First-principles data

At the r2SCAN-D4//ωB97X-D3(BJ) level, the SOBr + O channel of gas-phase SO2Br dissociation (remark: not checked against measurements) shows an energy required to break the bond at T = 0 K of 3.92 eV. According to B2GP-PLYP-D3(BJ)//ωB97X-D3(BJ), the gas-phase dissociation Al(C5Me5)Me → AlMe + C5Me5 (remark: not checked against measurements) has an energy required to break the bond at T = 0 K of 1.92 eV. According to PBE0-D3(BJ)//ωB97X-D3(BJ), the gas-phase dissociation AcOnBu → CH3CH2CH2CHOC(O)CH3 + H (parent molecule: butyl acetate) (remark: not checked against measurements) has an energy required to break the bond at T = 0 K of 3.95 eV. According to ωB97M-V//ωB97X-D3(BJ), the gas-phase dissociation BEt2Cl → BEt2 + Cl (remark: not checked against measurements) has an energy required to break the bond at T = 0 K of 5.44 eV. At the r2SCAN-D4//ωB97X-D3(BJ) level, the dissociation of gaseous TiF4(OH2) into TiF4 and H2O (remark: not checked against measurements) shows an energy required to break the bond at T = 0 K of 0.50 eV. According to r2SCAN-D4//ωB97X-D3(BJ), the TaCl2(OH) + Cl channel of gas-phase TaCl3(OH) dissociation (remark: not checked against measurements; a ground state's spin is unsure) has an energy required to break the bond at T = 0 K of 4.41 eV. At the r2SCAN-D4//ωB97X-D3(BJ) level, the gas-phase dissociation HfCp2H2 → HfCpH2 + Cp (remark: not checked against measurements) shows an energy required to break the bond at T = 0 K of 4.72 eV. At the CCSD(T)//ωB97X-D3(BJ) level, the gas-phase dissociation AlH(tBu) → Al(tBu) + H (remark: not checked against measurements) shows an energy required to break the bond at T = 0 K of 1.96 eV.